Computed values

Task: estimate the HSE06 result for CdHg3Mg4S2Se6 [Cm] (+2% uniaxial strain along [010]).
Answer: unit-cell parameter a 28.35 Å, cell length b 4.338 Å, lattice parameter c 7.294 Å, ρ 5.170 g/cm3, average nearest-neighbor distance 2.566 Å and shortest S–X distance (X in the first shell) 2.453 Å

Q: What does r2SCAN give for V11Cr [Cmmm]?
A: The unit-cell parameter a is 4.139 Å, the cell length b is 12.77 Å, the lattice parameter c is 5.953 Å, the ρ is 6.466 g/cm3 and the average nearest-neighbor distance is 2.542 Å.

Task: estimate the r2SCAN result for Pb$_{2}$STe$_{2}$Zn [I4/mmm] (at a pressure of 4.5 GPa).
Answer: unit-cell parameter a 4.421 Å, lattice parameter c 17.10 Å, ρ 7.624 g/cm3, average nearest-neighbor distance 2.597 Å and ⟨d⟩ from the Zn site to its 6 NNs 2.938 Å

Task: estimate the r2SCAN result for AgCaPdSi$_{2}$ [I-4m2].
Answer: unit-cell parameter a 4.244 Å, lattice parameter c 10.08 Å, ρ 5.683 g/cm3 and average nearest-neighbor distance 2.580 Å

Q: What does r2SCAN give for Ag2InSeS2 [Cc] (+1% biaxial strain in the (001) plane)?
A: The unit-cell parameter a is 7.263 Å, the cell length b is 12.65 Å, the lattice parameter c is 7.045 Å, the ρ is 5.210 g/cm3, the average nearest-neighbor distance is 2.499 Å and the shortest Ag–X distance (X in the first shell) is 2.473 Å.

Q: What does r2SCAN give for Al$_{2}$NiSc [Cmcm]?
A: The unit-cell parameter a is 3.986 Å, the cell length b is 9.515 Å, the lattice parameter c is 6.653 Å, the ρ is 4.149 g/cm3, the average nearest-neighbor distance is 2.467 Å and the shortest Ni–X distance (X in the first shell) is 2.413 Å.

Task: estimate the r2SCAN result for RhCu7 [P-6m2].
Answer: unit-cell parameter a 4.067 Å, lattice parameter c 7.285 Å, ρ 8.716 g/cm3, average nearest-neighbor distance 2.363 Å, shortest Cu–X distance (X in the first shell) 2.348 Å and longest Cu–neighbour distance in the first coordination sphere 2.654 Å

Task: estimate the r2SCAN result for AgCu$_{2}$I$_{4}$ [P-42m] ((110)-plane biaxial strain: +2%).
Answer: unit-cell parameter a 5.998 Å, lattice parameter c 6.486 Å, ρ 5.288 g/cm3, average nearest-neighbor distance 2.629 Å, shortest I–X distance (X in the first shell) 2.593 Å and longest I–neighbour distance in the first coordination sphere 2.816 Å